{"formula": "H2S adsorption on fluorinated bixbyite Y2O3(111), bridging F coverage 3.1 nm⁻²", "case": "undissociated, 0.52 molecules/nm²", "xc": "HSE06-D3//r²SCAN+rVV10", "remark": "not checked against measurements; at best metastable, as a reacted form is lower in r2SCAN+rVV10", "adsorption energy (negative if bound) [eV]": -0.80}
{"formula": "the reaction BHOC(CF3)(CHC(CF3)(O))* → hfac* + BH* on Rh(211)", "case": "hfac: hexafluoroacetylacetonate", "xc": "r²SCAN+rVV10//rev-vdW-DF2", "remark": "the same calculation in rev-vdW-DF2 missed its lab check; the slab's lower magnetic state isn't used; further bonds break past the saddle", "activation barrier from the adsorbed reactant [eV]": 0.74}